Within r2SCAN, PdInIrO₆ (space group No. 163) is found to have an average net Bader charge per Pd atom of 1.53 e, an average net Bader charge per In atom of 2.03 e, an average net Bader charge per Ir atom of 2.08 e and an average net Bader charge per O atom of -0.94 e.
Within r2SCAN, BaYGa (space group P4/nmm) is found to have an average net Bader charge per Ba atom of 1.05 e, an average net Bader charge per Y atom of 1.42 e and an average net Bader charge per Ga atom of -2.47 e.
tungsten monophosphide (space group No. 187) was studied in r2SCAN, where its average net Bader charge per W atom equals 0.91 e and its average net Bader charge per P atom equals -0.91 e.
Within r2SCAN+rVV10, K4Pu3ZrS8 (space group R-3m) is found to have an average net Bader charge per K atom of 0.80 e, an average net Bader charge per Pu atom of 1.74 e, an average net Bader charge per Zr atom of 2.14 e and an average net Bader charge per S atom of -1.32 e.
Within r2SCAN, Fe7Zn (space group Fm-3m) is found to have an average net Bader charge per Fe atom of 0.02 e and an average net Bader charge per Zn atom of -0.11 e.
Ca₅LaPd₆ (space group No. 65) was studied in r2SCAN, where its average net Bader charge per Ca atom equals 1.34 e, its average net Bader charge per La atom equals 1.41 e and its average net Bader charge per Pd atom equals -1.35 e.
Mg₂Rh₃Ge (space group No. 65) was studied in r2SCAN, where its average net Bader charge per Mg atom equals 1.60 e, its average net Bader charge per Rh atom equals -1.18 e and its average net Bader charge per Ge atom equals 0.34 e.
Within r2SCAN+rVV10, Ba₂RhCuSb₂ (space group No. 187) is found to have an average net Bader charge per Ba atom of 1.29 e, an average net Bader charge per Rh atom of -0.87 e, an average net Bader charge per Cu atom of -0.24 e and an average net Bader charge per Sb atom of -0.73 e.
RbCuTiSe₂S (space group No. 63) was studied in r2SCAN, where its average net Bader charge per Rb atom equals 0.82 e, its average net Bader charge per Cu atom equals 0.44 e, its average net Bader charge per Ti atom equals 1.77 e, its average net Bader charge per Se atom equals -0.98 e and its average net Bader charge per S atom equals -1.06 e.
Within r2SCAN, NaNiPS4 (space group I4/mcm) is found to have an average net Bader charge per Na atom of 0.89 e, an average net Bader charge per Ni atom of 0.60 e, an average net Bader charge per P atom of 1.52 e and an average net Bader charge per S atom of -0.75 e.
Ag3ZnGaAl (space group P21/m) was studied in r2SCAN, where its average net Bader charge per Ag atom equals -0.34 e, its average net Bader charge per Zn atom equals 0.21 e, its average net Bader charge per Ga atom equals -0.18 e and its average net Bader charge per Al atom equals 1.00 e.
Within r2SCAN, YCo4Si6 (space group I-42m) is found to have an average net Bader charge per Y atom of 1.71 e, an average net Bader charge per Co atom of -0.81 e and an average net Bader charge per Si atom of 0.25 e.
Within r2SCAN+U, Rb₂NaFeO₃ (space group No. 67) is found to have an average net Bader charge per Rb atom of 0.80 e, an average net Bader charge per Na atom of 0.86 e, an average net Bader charge per Fe atom of 1.70 e and an average net Bader charge per O atom of -1.39 e.
La₆RhTe₂ (space group No. 189) was studied in r2SCAN+rVV10, where its average net Bader charge per La atom equals 0.82 e, its average net Bader charge per Rh atom equals -1.88 e and its average net Bader charge per Te atom equals -1.51 e.
BaPd₅ (space group No. 191) was studied in r2SCAN, where its average net Bader charge per Ba atom equals 1.31 e and its average net Bader charge per Pd atom equals -0.26 e.
Within r2SCAN, Mg₃In₅ (space group No. 8) is found to have an average net Bader charge per Mg atom of 1.41 e and an average net Bader charge per In atom of -0.84 e.
Within r2SCAN, Pd₂ZnIn₄ (space group No. 166) is found to have an average net Bader charge per Pd atom of -0.88 e, an average net Bader charge per Zn atom of 0.05 e and an average net Bader charge per In atom of 0.43 e.
NaRu₂(P₂O₇)₂ (space group No. 2) was studied in r2SCAN, where its average net Bader charge per Na atom equals 0.92 e, its average net Bader charge per Ru atom equals 1.89 e, its average net Bader charge per P atom equals 3.88 e and its average net Bader charge per O atom equals -1.45 e.
Within r2SCAN, LaYIn₄ (space group No. 44) is found to have an average net Bader charge per La atom of 1.27 e, an average net Bader charge per Y atom of 1.49 e and an average net Bader charge per In atom of -0.69 e.
Within r2SCAN, Ti₅ZnIn₄ (space group No. 123) is found to have an average net Bader charge per Ti atom of 0.90 e, an average net Bader charge per Zn atom of -1.12 e and an average net Bader charge per In atom of -0.85 e.
Within r2SCAN, TiNb₆Mo₅ (space group No. 65) is found to have an average net Bader charge per Ti atom of 0.98 e, an average net Bader charge per Nb atom of 0.42 e and an average net Bader charge per Mo atom of -0.69 e.
Within r2SCAN, Mn3AuN (space group Pm-3m) is found to have an average net Bader charge per Mn atom of 1.02 e, an average net Bader charge per Au atom of -1.42 e and an average net Bader charge per N atom of -1.65 e.
CaP₇ (space group No. 14) was studied in r2SCAN, where its average net Bader charge per Ca atom equals 1.49 e and its average net Bader charge per P atom equals -0.21 e.
hexagonal MnCoSi was studied in r2SCAN, where its average net Bader charge per Mn atom equals 0.65 e, its average net Bader charge per Co atom equals -0.66 e and its average net Bader charge per Si atom equals 0.01 e.